{"compound": "FeBaGe₃", "space_group": "I4mm, #107", "method": "r2SCAN + SOC", "Fe orbital moment for magnetization along the a axis [μ_B]": 0.085}
{"compound": "GaMnV₂", "space_group": "Immm, #71", "method": "r2SCAN + SOC", "magnetocrystalline anisotropy constant [MJ/m³]": 0.22, "E_MCA [meV per magnetic atom]": 0.025}
{"compound": "Sr6Sc2Al4O15", "space_group": "C2", "system": "Al on Sc's site, in the growth that favours it most", "method": "r2SCAN with HSE06 band edges", "remark": "further charges may be stable", "defect formation energy E^f for a mid-gap Fermi level [eV]": 0.72}
{"compound": "Rh2IrS6", "space_group": "C2/m", "method": "r²SCAN", "electric field gradient V_zz at Ir [×10²¹ V/m²]": -13.6, "η_Q(Ir)": 0.84, "magnitude of the Ir quadrupole coupling constant [MHz]": 269, "highest Ir NQR frequency [MHz]": 150}
{"compound": "Ce₂GeBr₂", "space_group": "R3̄m, #166", "method": "r2SCAN+rVV10", "E_f [eV/atom]": -1.62}
{"compound": "Ru₂Ba₅O₁₀", "space_group": "P6₃/mmc, #194", "method": "r2SCAN + SOC", "Ru orbital moment for magnetization along the c axis [μ_B]": -0.011, "Ru orbital moment for magnetization along the a axis [μ_B]": -0.012}
{"compound": "CoFe₃V", "space_group": "P2₁/m, #11", "method": "r2SCAN + SOC", "orbital moment per V atom for M ∥ [−0.61 0 1] [μ_B]": -0.028, "orbital moment per Co atom for M ∥ [−0.61 0 1] [μ_B]": 0.071}
{"compound": "Sc₂TeS₂", "space_group": "Immm, #71", "system": "Zr_Sc", "method": "HSE06", "remark": "further charges may be stable", "(+/0) donor level above the valence band [eV]": 1.35, "(+/0) donor level below the conduction band [eV]": 0.18}